DFT results

* TiWBSe (P-6m2), neutral Ti vacancy, 32-atom cell, from the pure elements: GGA-PBEsol E_form 4.2 eV
* Ru₃Rh₂Al₅ (C2/m), Sn_Al (next to 4 Rh and 4 Ru), 20% Sn doping: GGA-PBE density of states within about 0.4 eV of the Fermi energy 0.288 states/eV per atom
* LuN (Fm3̄m), (001) surface, 14.3 Å slab: PBE+D3(BJ) conduction band minimum below the vacuum level 3.1 eV
* TiTaSi₂ (R3̄m): GGA-PBE lattice parameter a 3.608 angstrom, cell parameter along the c axis 17.84 angstrom